| crystal | space group | theory | heat of formation [eV per atom] |
|---|---|---|---|
| BaEu2(BO3)2 | Cm | r2SCAN | -3.00 |